Computed values

| Compound | Symmetry | System | Functional | Remark | Marcus-theory energy barrier to electron capture, initial charge +1 [eV] | Marcus barrier for valence-band hole capture by the 0 charge state [eV] |
|---|---|---|---|---|---|---|
| diamond cubic Si | Fd-3m | Au on Si's site next to interstitial Cr, net spin 2 μB at charge +1 and 3 μB at charge 0 | r2SCAN | may be a broken-symmetry spin state; such barriers missed their lab check, and real ones can be far lower | 1.41 | 0.01 |